Crystal & Case & Functional & Remark & ΔE_seg (bulk Ir substitutional reference, negative = exothermic segregation) [eV] \\
\hline
Sn solute at the Σ5(310)[001] STGB in fcc Ir & segregation site: most open Ir, boundary area per solute atom = 0.94 nm² & DFT (r2SCAN) & this method missed its lab check & -1.11 \\
Ta at the Ir(111)/α-quartz SiO2(0001) coincidence interface with O-terminated SiO2 & solute on an Ir site 0.7 Å from the interface, one per 0.83 nm², 13:4 cell match, 13.9° rotation, SiO2 strain -0.4% and -0.4% & DFT (r2SCAN) & not checked against measurements; an idealized interface, with no sites tried inside the SiO2; the partner has distorted; may depend strongly on the coverage & -2.28 \\